Relaxed structures from a DFT study of the reaction CH2CHCH* → CH2CCH* + H* on Al/Rh-terminated RhAl(110) precovered with 5.9 Al(CH3) per nm²

They can include metastable forms and reference structures, such as a clean host or a free molecule. Learned potentials proposed many of the starting structures, and made any amorphous part.

A slab (Al38C6H18Rh32), relaxed in rev-vdW-DF2 with the first 32 atoms held:
94
Lattice="10.3569 0 0 -3.4523 9.7646 0 0 0 25" pbc="T T F"
Rh 0.863 1.221 6
Al 3.452 1.221 6
Rh 6.042 1.221 6
Al 8.631 1.221 6
Al 0 3.662 6
Rh 2.589 3.662 6
Al 5.178 3.662 6
Rh 7.768 3.662 6
Rh -0.863 6.103 6
Al 1.726 6.103 6
Rh 4.315 6.103 6
Al 6.905 6.103 6
Al -1.726 8.544 6
Rh 0.863 8.544 6
Al 3.452 8.544 6
Rh 6.042 8.544 6
Al 0 0 8.114
Rh 2.589 0 8.114
Al 5.178 0 8.114
Rh 7.768 0 8.114
Rh -0.863 2.441 8.114
Al 1.726 2.441 8.114
Rh 4.315 2.441 8.114
Al 6.905 2.441 8.114
Al -1.726 4.882 8.114
Rh 0.863 4.882 8.114
Al 3.452 4.882 8.114
Rh 6.042 4.882 8.114
Rh -2.589 7.324 8.114
Al 0 7.324 8.114
Rh 2.589 7.324 8.114
Al 5.179 7.324 8.114
Rh 0.822 1.245 10.217
Al 3.443 1.198 10.227
Rh 6.059 1.2 10.222
Al 8.634 1.217 10.233
Al 0.005 3.659 10.231
Rh 2.57 3.676 10.217
Al 5.177 3.661 10.227
Rh 7.773 3.662 10.235
Rh -0.844 6.089 10.217
Al 1.721 6.105 10.231
Rh 4.31 6.103 10.235
Al 6.906 6.104 10.227
Rh 0.904 8.52 10.217
Al 3.449 8.548 10.233
Al -1.716 8.567 10.227
Rh 6.025 8.565 10.222
Rh 2.589 0 12.252
Al 1.819 2.38 12.34
Al 6.884 2.449 12.29
Rh 4.342 2.479 12.299
Al -1.711 4.878 12.333
Al 3.438 4.886 12.333
Al 5.2 7.315 12.289
Rh 7.742 7.286 12.299
Al -0.093 7.384 12.341
Rh 7.768 0 12.445
Al 5.111 0.054 12.436
Rh -0.844 2.429 12.449
Rh 0.863 4.882 12.442
Rh 2.571 7.336 12.449
Al -3.384 9.711 12.435
Rh 6.042 4.882 12.465
Al 5.041 3.552 14.321
Al 7.044 6.212 14.321
Al 8.465 1.344 14.367
Al 0.239 3.501 14.367
Al 1.489 6.263 14.367
Al 3.62 8.419 14.367
C 8.028 1.663 16.269
C 0.699 3.186 16.261
C 4.765 3.57 16.269
C 7.327 6.192 16.268
C 1.035 6.576 16.263
C 4.064 8.096 16.267
H 7.018 1.299 16.514
H 0.728 2.103 16.466
H 8.065 2.739 16.504
H 1.696 3.594 16.489
H 7.95 5.324 16.547
H 0.039 6.167 16.495
H 4.028 7.02 16.499
H 1.007 7.658 16.469
H 5.074 8.459 16.509
H 4.233 2.663 16.596
H 4.146 4.44 16.552
H -2.499 7.101 16.593
H 5.705 3.644 16.837
H 6.39 6.116 16.84
H 8.733 1.159 16.948
H 3.361 8.599 16.95
H -0.013 3.64 16.967
H 1.75 6.121 16.965
